DFT results

| Compound | Symmetry | Case | Functional | Remark | Maximum zone-center phonon frequency (no LO-TO splitting) [cm^-1] |
|---|---|---|---|---|---|
| tetragonal LaC2 | I4/mmm | - | r²SCAN | without LO-TO splitting | 1689 |
| MgYPdAu | F-43m, #216 | - | GGA-PBEsol | without LO-TO splitting | 226 |
| Ca2NbO4 | I4/mmm | - | GGA-PBEsol | without LO-TO splitting | 686 |
| Au4Zn | I4/mmm, #139 | - | PET-OMat-S (machine-learned potential) | without LO-TO splitting | 160 |
| AgCuZnSiSe4 | I-4, #82 | -0.5% biaxial strain in the (100) plane | HSE | without LO-TO splitting | 416 |
| SrSiN2 | I-42d, #122 | - | r²SCAN | without LO-TO splitting | 943 |
| In3BN3P | P3m1, #156 | +1% biaxial strain in the (11-20) plane | r²SCAN | doubtful: the smearing may have much effect on the result; without LO-TO splitting | 896 |
| Ca2Zn2GeSn | P-6m2, #187 | - | HSE | without LO-TO splitting | 230 |